## rhombohedral ordered CdS0.6Te0.4 (space group R3m)
DFT (PBEsol) results
C44: 12.91 GPa
ν (Hill average): 0.362
polycrystalline longitudinal sound velocity: 3.630 km/s
polycrystalline transverse sound velocity: 1.688 km/s
elastic Debye temperature θD: 185.8 K

## rhombohedral InGa5BSb7 (space group R3m)
DFT (PBEsol) results
C44: 27.15 GPa
ν (Hill average): 0.267
empirically estimated Vickers hardness: 4.422 GPa
polycrystalline longitudinal sound velocity: 4.033 km/s
polycrystalline transverse sound velocity: 2.274 km/s
elastic Debye temperature θD: 248.7 K

## cubic MgPtCuTl (space group F-43m)
HSE06 hybrid DFT results
C44: 54.25 GPa
ν (Hill average): 0.410

## RhCoAl2 (space group Fm-3m)
DFT-LDA results
C44: 130.2 GPa
ν (Hill average): 0.291
polycrystalline longitudinal sound velocity: 6.870 km/s
polycrystalline transverse sound velocity: 3.728 km/s
elastic Debye temperature θD: 540.9 K

## cubic TaNiCuAl (space group F-43m)
HSE06 hybrid DFT results
C44: 97.81 GPa
ν (Hill average): 0.345
polycrystalline longitudinal sound velocity: 5.210 km/s
polycrystalline transverse sound velocity: 2.535 km/s
elastic Debye temperature θD: 356.2 K

## Sr2Co2GaGe (space group P4mm)
SevenNet-l3i5 (machine-learned potential) results
C44: 16.00 GPa
ν (Hill average): 0.312
polycrystalline longitudinal sound velocity: 3.782 km/s
polycrystalline transverse sound velocity: 1.975 km/s
elastic Debye temperature θD: 229.4 K

## LiNbSO6 (space group R3)
PET-OMat-S (machine-learned potential) results
C44: 138.7 GPa
ν (Hill average): 0.173
polycrystalline longitudinal sound velocity: 8.598 km/s
polycrystalline transverse sound velocity: 5.408 km/s
elastic Debye temperature θD: 825.7 K

## rhombohedral Cd3Hg2SeTe4 (space group R3m)
SevenNet-0 (machine-learned potential) results
C44: 8.42 GPa
ν (Hill average): 0.373
polycrystalline longitudinal sound velocity: 2.779 km/s
polycrystalline transverse sound velocity: 1.249 km/s
elastic Debye temperature θD: 127.8 K

## LiInGeF6 (space group P312)
PET-MAD-S 1.6 (machine-learned potential) results
C44: 9.36 GPa
ν (Hill average): 0.333
polycrystalline longitudinal sound velocity: 3.504 km/s
polycrystalline transverse sound velocity: 1.752 km/s
elastic Debye temperature θD: 236.4 K

## rhombohedral HgMg2S2Se (space group R3m)
PET-OMAD-S (machine-learned potential) results
C44: 14.70 GPa
ν (Hill average): 0.367
polycrystalline longitudinal sound velocity: 4.071 km/s
polycrystalline transverse sound velocity: 1.866 km/s
elastic Debye temperature θD: 215.4 K

## tetragonal In2GaAlAs4 (space group P-4m2)
PET-OMAD-S (machine-learned potential) results
C44: 37.48 GPa
ν (Hill average): 0.291
empirically estimated Vickers hardness: 4.337 GPa
polycrystalline longitudinal sound velocity: 4.366 km/s
polycrystalline transverse sound velocity: 2.370 km/s
elastic Debye temperature θD: 267.8 K

## P2Se3 (space group P-3m1)
DFT-LDA results
C44: 12.93 GPa
ν (Hill average): 0.268